First-principles data

| formula | space group | case | method | remark | highest spin magnetic moment among all atomic sites [μB] |
|---|---|---|---|---|---|
| NiAl2O4 | Fd-3m | - | r2SCAN+rVV10 | - | 1.625 |
| Cs5HBr4 | Fmmm | S substituting for Br (site 2 of 2), 1 in 12 | DD-r2SCANH | - | 0.883 |
| M-type gadolinium orthotantalate | C2/c | - | DFT-HSE06 | - | 6.937 |
| Hf2VS6 | R-3 | sheet, 2 layers | HISS | - | 1.063 |
| perovskite gadolinium manganite | - | - | DFT-PBEsol | not the ground state | 6.866 |
| ClPrTe | P4/nmm | Se_Cl, x_Se = 12.5% | DFT-HSE06 | doubtful | 1.917 |
| hexagonal uranous-uranic oxide | - | (10-10) facet, film 11.7 angstroms in thickness | DFT-PBEsol | - | 0.723 |
| MoO4Zr | I4_1/amd | (1 1 0) facet, film 7.0 angstroms in thickness | DFT-PBEsol | doubtful: two programs disagree under PBEsol | 1.268 |